reactant-side complex (gas-phase ligand exchange, GaF3 + GeH4 → GaHF2 + GeH3F), total electron spin 0 by ωB97X-D3(BJ) => Ga-F distance (bond that the reaction breaks) 1.75 Å, Ga-F Mayer bond order (bond that the reaction breaks) 0.96, Ge-H distance (bond that the reaction breaks) 1.59 Å, Ge-H Mayer bond order (bond that the reaction breaks) 0.73, Ga-H distance (bond that the reaction forms) 1.89 Å, Ga-H Mayer bond order (bond that the reaction forms) 0.22